First-principles data

Q: What does DFT-r2SCAN give for Li$_{2}$SrPaF$_{8}$ (space group I$\bar{4}$, tetragonal)?
A: The site moments (Pa) is 0.82 μB.